Simulation summary

Within HSE06, popovite (Cu5O2(AsO4)2) is found to have a net magnetic moment of 0.00 μB per atom.